Computed values

α-nickel molybdate / SCAN+rVV10 (remark: doubtful: it includes the strain energy of another functional's geometry) / formation energy -1.96 eV/atom [observed: formation enthalpy = -251.3 kcal/mol (298 K)]
PtPd3Ni4 (I4/mmm), (100) surface, 9.4 Å film / r2SCAN meta-GGA / mean distance to the closest neighbouring atom 2.555 Å / slab thickness between the outermost nuclei 7.776 Å / shortest interatomic distance 2.494 Å
trigonal In$_2$GaPAs$_2$ (P3m1), neutral vacant Ga site (Va$_\text{Ga}$) (next to 3 As and 1 P), simulation box of 48 atoms / r2SCAN meta-GGA / mean outward relaxation of the nearest neighbours around the defect -0.061 Å / greatest distance moved by any host atom 0.305 Å
hexagonal Ti$_2$Si (titanium silicide) (P6$_3$/mmc) / r2SCAN+rVV10 / formation energy -0.69 eV/atom